Calculated properties

Calculations on a 2D sheet of LiSbSe$_2$ (under +1% of biaxial strain in its plane) with GGA-PBEsol yield a conduction band minimum below the vacuum level of 4.6 eV.
Calculations on the (1 0 0) face of GeSc$_2$Te$_4$ (space group I$\bar{4}$m2, no. 119) (14.6 Å film) with HSE06 yield an ionization energy of 5.0 eV.